Computed values

When rhombohedral Ba1 F6 Nb1 (R-3m) is calculated with r2SCAN meta-GGA, the 5p orbital population per Ba atom (occupied states) is 5.9, the DOS-weighted average of E − E$_{VBM}$ over occupied Ba 5p states is -13.58 eV, the 4d orbital population per Nb atom (occupied states) is 2.5, the DOS-weighted average of E − E$_{VBM}$ over occupied Nb 4d states is -5.74 eV, the 2p orbital population per F atom (occupied states) is 5.6 and the DOS-weighted average of E − E$_{VBM}$ over occupied F 2p states is -6.53 eV.
When orthorhombic La$_3$Cu$_4$Ge$_4$ (No. 71) is calculated with r2SCAN meta-GGA, the 4s orbital population per Ge atom (occupied states) is 1.4, the occupied Ge 4s band center relative to the Fermi level is -8.64 eV, the 4p orbital population per Ge atom (occupied states) is 3.2 and the occupied Ge 4p band center relative to the Fermi level is -2.55 eV.
We ran r2SCAN meta-GGA on monoclinic Sc$_2$Ru$_4$Ga$_3$ (No. 12) and found that its 3d orbital population per Sc atom (occupied states) is 1.8, its occupied Sc 3d band center relative to the Fermi level is -2.02 eV, its 4d orbital population per Ru atom (occupied states) is 7.4, its occupied Ru 4d band center relative to the Fermi level is -1.96 eV, its 4s orbital population per Ga atom (occupied states) is 1.1 and its occupied Ga 4s band center relative to the Fermi level is -7.01 eV.
When orthorhombic ScTaB$_3$ (No. 63) is calculated with r2SCAN meta-GGA, the 3d orbital population per Sc atom (occupied states) is 1.9, the occupied Sc 3d band center relative to the Fermi level is -2.77 eV, the 5d orbital population per Ta atom (occupied states) is 3.9, the occupied Ta 5d band center relative to the Fermi level is -2.96 eV, the 2p orbital population per B atom (occupied states) is 2.6 and the occupied B 2p band center relative to the Fermi level is -3.99 eV.
We ran r2SCAN meta-GGA on PdPt3 (I4/mmm) and found that its 4d orbital population per Pd atom (occupied states) is 9.2, its occupied Pd 4d band center relative to the Fermi level is -2.90 eV, its 5d orbital population per Pt atom (occupied states) is 8.9 and its occupied Pt 5d band center relative to the Fermi level is -3.31 eV.
When monoclinic Rb$_2$Hg$_2$PdCl$_8$ (No. 12) is calculated with r2SCAN+rVV10, the 4p orbital population per Rb atom (occupied states) is 6.0, the DOS-weighted average of E − E$_{VBM}$ over occupied Rb 4p states is -9.29 eV, the 5d orbital population per Hg atom (occupied states) is 9.9, the DOS-weighted average of E − E$_{VBM}$ over occupied Hg 5d states is -6.22 eV, the 4d orbital population per Pd atom (occupied states) is 8.8 and the DOS-weighted average of E − E$_{VBM}$ over occupied Pd 4d states is -1.42 eV.
We ran r2SCAN+U on orthorhombic Cu$_3$GeF$_8$ (No. 21) and found that its 2p orbital population per F atom (occupied states) is 5.6 and its occupied F 2p band center relative to the Fermi level is -6.23 eV.
We ran r2SCAN+rVV10 on triclinic C$_8$H$_{10}$ClNO$_3$ (No. 2) and found that its 2p orbital population per C atom (occupied states) is 2.7, its DOS-weighted average of E − E$_{VBM}$ over occupied C 2p states is -4.67 eV, its 1s orbital population per H atom (occupied states) is 0.6, its DOS-weighted average of E − E$_{VBM}$ over occupied H 1s states is -5.78 eV, its 2p orbital population per O atom (occupied states) is 4.8 and its DOS-weighted average of E − E$_{VBM}$ over occupied O 2p states is -3.35 eV.
When tetragonal Ca$_2$RuRh$_3$Si$_4$ (No. 115) is calculated with r2SCAN meta-GGA, the 4d orbital population per Ru atom (occupied states) is 7.7, the occupied Ru 4d band center relative to the Fermi level is -2.52 eV, the 4d orbital population per Rh atom (occupied states) is 8.5, the occupied Rh 4d band center relative to the Fermi level is -3.27 eV, the 3p orbital population per Si atom (occupied states) is 2.9 and the occupied Si 3p band center relative to the Fermi level is -3.68 eV.
When Ca3Ga2Ge2 (C2/m) is calculated with r2SCAN meta-GGA, the 4p orbital population per Ge atom (occupied states) is 3.5 and the occupied Ge 4p band center relative to the Fermi level is -2.16 eV.
When cubic NaBaTiNbO$_6$ (No. 216) is calculated with r2SCAN meta-GGA, the 2p orbital population per O atom (occupied states) is 5.0 and the DOS-weighted average of E − E$_{VBM}$ over occupied O 2p states is -2.22 eV.
We ran r2SCAN+rVV10 on monoclinic Sn$_5$O$_6$ (No. 14) and found that its 5s orbital population per Sn atom (occupied states) is 1.3, its DOS-weighted average of E − E$_{VBM}$ over occupied Sn 5s states is -5.05 eV, its 5p orbital population per Sn atom (occupied states) is 1.2, its DOS-weighted average of E − E$_{VBM}$ over occupied Sn 5p states is -3.66 eV, its 2p orbital population per O atom (occupied states) is 5.0 and its DOS-weighted average of E − E$_{VBM}$ over occupied O 2p states is -3.91 eV.
We ran r2SCAN+U on monoclinic KMnSn$_3$O$_8$ (No. 8) and found that its 3p orbital population per K atom (occupied states) is 6.0, its DOS-weighted average of E − E$_{VBM}$ over occupied K 3p states is -14.12 eV, its 3d orbital population per Mn atom (occupied states) is 4.9, its DOS-weighted average of E − E$_{VBM}$ over occupied Mn 3d states is -4.46 eV, its 5s orbital population per Sn atom (occupied states) is 0.6 and its DOS-weighted average of E − E$_{VBM}$ over occupied Sn 5s states is -8.59 eV.
When Cs2CeBr2Cl4 (I4/mmm) is calculated with r2SCAN+rVV10, the 5p orbital population per Cs atom (occupied states) is 6.0, the DOS-weighted average of E − E$_{VBM}$ over occupied Cs 5p states is -6.20 eV, the 5d orbital population per Ce atom (occupied states) is 2.1, the 4f orbital population per Ce atom (occupied states) is 1.0, the DOS-weighted average of E − E$_{VBM}$ over occupied Ce 4f states is -0.77 eV and the 4p orbital population per Br atom (occupied states) is 5.4.
When HfPdPtGa (F-43m) is calculated with r2SCAN meta-GGA, the 5d orbital population per Hf atom (occupied states) is 2.9, the occupied Hf 5d band center relative to the Fermi level is -3.58 eV, the 4d orbital population per Pd atom (occupied states) is 9.3, the occupied Pd 4d band center relative to the Fermi level is -3.76 eV, the 5d orbital population per Pt atom (occupied states) is 8.9 and the occupied Pt 5d band center relative to the Fermi level is -4.16 eV.
We ran r2SCAN meta-GGA on orthorhombic YMg$_7$Zn$_5$ (No. 44) and found that its 4d orbital population per Y atom (occupied states) is 3.0, its occupied Y 4d band center relative to the Fermi level is -1.50 eV, its 3d orbital population per Zn atom (occupied states) is 10 and its occupied Zn 3d band center relative to the Fermi level is -7.64 eV.